Computed values

At the DFT-r2SCAN level, Cu self-diffusion along the coincidence interface of Cu(111) with Ta-terminated trigonal Ta2N(0001) (lattices matched 13:9 by surface cells, in-plane rotation 13.9°, Ta2N lattice strained to fit by -1.2% and -1.2%) (remark: this method missed its lab check; an idealized interface) shows a sum of migration energy along [-101] and any defect formation energy of 1.44 eV, a sum of migration energy along [1-21] and any defect formation energy of 1.44 eV and an activation energy difference relative to bulk diffusion, along the easiest direction of -0.53 eV.